Computed values

At the r2SCAN+D4 level, a (0001) slab of Ag4PtH (R-3m) shows a specific surface energy of 0.2 J/m².
According to r2SCAN+rVV10, a (0001) slab of Nb2Ti (P-3m1) has a specific surface energy of 2.3 J/m².
At the DFT-r2SCAN level, a (012) slab of MoV3N4 (Fmm2) shows a specific surface energy of 2.9 J/m².
According to r2SCAN+rVV10, a (113) slab of MgSi5P2 (P-4m2) has a specific surface energy of 1.3 J/m².